DFT results

| compound | space group | case | theory | remark | result | expt. |
|---|---|---|---|---|---|---|
| CaCo$_4$As$_2$ | - | thin film exposing the (100) face, about 14 Å thick (on the ordered crystal's own axes), with Bi for the outermost As | HSE06 | - | electronic DOS in a window of about ±0.2 eV centered on the Fermi energy 0.207 states/eV per atom; DOS spin polarization near E$_F$ -5.80 %; maximum spin magnetic moment on a single atom 1.966 μB | - |
| W$_2$MoGe$_2$Si$_4$ | No. 107 | - | SevenNet-l3i5 (machine-learned potential) | - | average volume per atom 14.3 Å^3/atom | - |
| Hf3ZrO8 | I-42m | neutral Hf vacancy (site 1 of 2), 24-atom cell, from the pure elements | MACE-MPA-0+D3(BJ) (machine-learned potential) | - | formation energy 16.47 eV | - |
| SrPt$_2$As$_2$ | No. 14 | - | HSEsol | - | calculated bandgap energy 0.00 eV | SrPt2As2 (incommensurate orthorhombic variant of CaBe2Ge2 type): band gap = 0 eV (a metal, no gap) |
| VNi2Ga | Fm-3m | - | r2SCAN | - | formation enthalpy -0.30 eV atom⁻¹ | - |
| Y2Pt3AgGe4 | P-4m2 | neutral Pt-on-Y antisite, 30-atom cell | r2SCAN | - | electronic DOS in a window of about ±0.4 eV centered on the Fermi energy 0.392 states/eV per atom | - |
| Ti5Ni7 | P-3m1 | Pd substituting for Ni (12-fold site), 1 in 21 | PBEsol | - | energy of substitution 0.08 eV | - |
| D019 Ti$_3$Al | - | substitutional Hg on the Al site ($\mathrm{Hg_{Al}}$), 1 in 12 | PBEsol | - | calculated E$_{LUMO}$ − E$_{HOMO}$ 0.000 eV | - |
| LiNi2P2 | I4/mmm | Cd substituting for Li, 1 in 5 | mBEEF | - | electronic DOS in a window of about ±0.4 eV centered on the Fermi energy 0.473 states/eV per atom | - |
| NaBa$_2$RuO$_6$ | No. 225 | (110) slab, 8.7 Å film | r2SCAN | - | average nearest-neighbor distance ⟨d$_{NN}$⟩ 2.084 Å; slab thickness between the outermost nuclei 8.219 Å; closest atom–atom distance 1.767 Å | - |
| TiSi2-type RuAl$_2$ | - | substitutional Pb on the Al site ($\mathrm{Pb_{Al}}$), 1 in 32 | r²SCAN+SOC | doubtful: it includes the strain energy of another functional's geometry | energy of substitution 3.59 eV | - |
| Ti$_6$PtGe$_2$ | No. 189 | neutral Pt-on-Ti antisite ($\mathrm{Pt_{Ti}}$) (6-fold site), 27-atom cell | PBEsol | - | electronic DOS in a window of about ±0.4 eV centered on the Fermi energy 0.928 states/eV per atom | - |
| Fe$_3$PtNi$_4$ | No. 2 | - | HLE17 | - | calculated bandgap energy 0.00 eV | - |
| Mg$_4$Co | No. 15 | (001) slab, 11.7 Å film | rMS-RPBEl | - | electronic DOS in a window of about ±0.2 eV centered on the Fermi energy 0.502 states/eV per atom; DOS spin polarization near E$_F$ -6.59 %; maximum spin magnetic moment on a single atom 1.210 μB | - |
| La$_6$As$_3$BiSb$_2$ | No. 12 | - | BEEF-vdW | doubtful: it includes the strain energy of another functional's geometry | formation enthalpy -1.30 eV atom⁻¹ | - |
| Nb3W2 | C2/m | - | PBEsol | - | average volume per atom 16.6 Å^3/atom | - |